Calculated properties

| formula | space group | case | functional | result |
|---|---|---|---|---|
| Nb$_{2}$W$_{2}$Mo | C2/m | -1% biaxial strain in the (001) plane | DFT (LDA) | longest distance from Mo to its first shell of neighbours 2.785 Å; strain normal to the (001) plane 1.212 % |
| MoAg | Cmmm | -1% uniaxial strain along [001] | DFT (PBE) | longest distance from Mo to its first shell of neighbours 3.399 Å; mean transverse strain 0.302 % |
| W$_{2}$MoSi$_{6}$ | C222 | +1.5% uniaxial strain along [100] | DFT (PBEsol) | longest distance from Mo to its first shell of neighbours 2.668 Å; mean transverse strain -0.281 % |
| ordered W$_{0.6}$Mo$_{0.4}$C | Cm | +1.5% biaxial strain in the (100) plane | DFT (PBEsol) | longest distance from Mo to its first shell of neighbours 2.227 Å; strain normal to the (100) plane -0.840 % |
| La2WMoN6 | Pmm2 | at 2.5 GPa | DFT (PBE) | longest distance from Mo to its first shell of neighbours 1.776 Å; change in volume -4.329 % |
| ordered MoS$_{0.25}$Se$_{1.75}$ | Cm | +1.6% biaxial strain in the (100) plane | PBE+D3(BJ) | longest distance from Mo to its first shell of neighbours 2.548 Å; strain normal to the (100) plane -0.638 % |
| ZrMoN$_{2}$ | C2/m | +0.8% biaxial strain in the (001) plane | DFT (PBEsol) | longest distance from Mo to its first shell of neighbours 2.347 Å; strain normal to the (001) plane -0.551 % |
| MoCr3O8 | P2/m | -2.4% uniaxial strain along [001] | DFT (PBEsol) | longest distance from Mo to its first shell of neighbours 1.997 Å; mean transverse strain 0.883 % |
| MoPt$_{5}$ | Cm | +2% biaxial strain in the (001) plane | DFT (LDA) | longest distance from Mo to its first shell of neighbours 2.928 Å; strain normal to the (001) plane -2.345 % |
| NbMo2WSe8 | Pmm2 | -1.5% biaxial strain in the (010) plane | r²SCAN+D3(BJ) | longest distance from Mo to its first shell of neighbours 2.528 Å; strain normal to the (010) plane 0.677 % |
| MoPt2Si3 | Pmc21 | -1% biaxial strain in the (001) plane | DFT (PBEsol) | longest distance from Mo to its first shell of neighbours 2.927 Å; strain normal to the (001) plane 0.697 % |
| ordered VW$_{0.5}$Mo$_{0.5}$S$_{4}$ | Pmm2 | +1.5% biaxial strain in the (010) plane | PBE+D3(BJ) | longest distance from Mo to its first shell of neighbours 2.399 Å; strain normal to the (010) plane -0.736 % |